Compound  System  Method  Remark  Result
amorphous Si3N4 with 4.3 NH2 and 4.3 NH per nm², carrying the product of N-H* + CoCp2 → N-Co(C5H5)* + CpH  reaction Co(C5H5)* + H2 → CoH(C5H5)* + H* (with that H on an atom that held the fragment), 1.16 nm² cell, gas at 10 Pa  transition-state theory on optB88-vdW//r2SCAN+rVV10  not checked against measurements; its edge-sharing tetrahedra may be unusually reactive; one patch of a glass that a learned potential made; the precursor's own reaction is doubtful; the reference surface relaxed to a lower form; the slab has a lower form  log10(k_rev/s⁻¹) at 250 °C 4.6
W(110), with half a layer of O in threefold hollows (2×1)  reaction C4H9S* → C4H9* + S* at a full inhibitor layer of butanethiol (bound by BuSH → C4H9S* + ½ H2; 5.3 per nm²), 1.70 nm² cell  transition-state theory on rev-vdW-DF2//r2SCAN+rVV10  r2SCAN+rVV10 missed its lab check on layers' densities and losses; a product that is written as adsorbed lies loose; the loss may only thin the layer; the product can fall back, so it assumes a further step that takes 1 s; the product is barely a minimum; the products may lie far above their lowest places; with estimated vibrations  log10 of the net turnover frequency in s⁻¹ at 150 °C, neglecting competing reactions -10.9; log10 of the net turnover frequency in s⁻¹ at 250 °C, neglecting competing reactions -8.8; log10 of the net turnover frequency in s⁻¹ at 350 °C, neglecting competing reactions -7.3; log10 of the net turnover frequency in s⁻¹ at 450 °C, neglecting competing reactions -6.3